DFT results

DFT (r2SCAN) predicts that Si substituting for In (site 5 of 5) in In7GaS8 in Pm (14.3% Si) has a lattice constant b of 7.760 Å, a lattice constant c of 10.93 Å, a mean distance from the doped site to its 4 nearest neighbours of 2.370 Å and a change in volume per atom of -9.158 %.
hybrid DFT (HSE06) gives monoclinic In2Ga4As5Sb in #6 a calculated gap between filled and empty levels of 0.099 eV.
DFT (r2SCAN) gives ScGa2AlN4 in Ama2 (remark: doubtful) a hole mass (harmonic mean over directions) of 2.978 m_e.
DFT (r2SCAN) gives a (100) slab of monoclinic Sc2In3GaN6 in #12 (4.8 Å thick film) (remark: doubtful) a work function of 3.98 eV.
r2SCAN+SOC predicts that P substituting for Bi (site 2 of 2) in La6As2SbBi3 in P-1 (1 in 9) (remark: doubtful: it includes the strain energy of another functional's geometry) has a substitution energy of -0.69 eV.
MACE-MPA-0 (machine-learned potential) predicts that a (111) slab of cubic CrIr3 in #221 (4.4 Å thick film) has a surface energy of 2.43 J/m2.
MS1 predicts that I substituting for Cl in a sheet of SbSeCl (1 in 12) has a calculated widest gap near the Fermi level of 1.441 eV and a calculated gap between filled and empty levels of 1.441 eV.
DFT (r2SCAN) predicts that a neutral N monovacancy (next to 1 B) in orthorhombic Ga2BN3 in #44 (30-atom host supercell) (remark: doubtful: two programs disagree under PBEsol) has a net spin moment of the cell of 0.999 μB.
MS0 gives Br replacing Se in tetragonal Cs2NbSeCl5 in #107 (1-in-4 replacement) a net spin moment of the cell of 1 μB and a largest spin moment on one atom of 0.785 μB.
hybrid DFT (HSE06) predicts that a (11-20) slab of trigonal LaGa2Ge2 in #164 (8.8 Å thick film) has a density of states within about 0.2 eV of the Fermi level of 0.410 states/eV per atom.
DFT (r2SCAN) gives a (10-10) slab of trigonal Ir2Rh in #164 (9.3 Å thick film) a surface energy of 2.92 J/m2.
HISS predicts that hexagonal Rh3Pt in #194 has a calculated band gap of 0.00 eV.